a-SiO2-La2O3-TiO2 (molar ratio 74:10.5:15.5) was studied in r2SCAN+rVV10 (remark: a learned potential made the glass), where its harmonic heat capacity (100 K) equals 0.231 J/(g K), its harmonic heat capacity (150 K) equals 0.345 J/(g K), its harmonic heat capacity (200 K) equals 0.437 J/(g K), its harmonic heat capacity (250 K) equals 0.512 J/(g K), its harmonic heat capacity (300 K) equals 0.573 J/(g K) and its harmonic heat capacity (400 K) equals 0.664 J/(g K). a-Si0.93Mg0.07O0.25N1.12 was studied in r2SCAN+rVV10 (remark: a learned potential made the glass), where its harmonic heat capacity (100 K) equals 0.177 J/(g K), its harmonic heat capacity (150 K) equals 0.330 J/(g K), its harmonic heat capacity (200 K) equals 0.472 J/(g K), its harmonic heat capacity (250 K) equals 0.596 J/(g K), its harmonic heat capacity (300 K) equals 0.701 J/(g K) and its harmonic heat capacity (400 K) equals 0.859 J/(g K).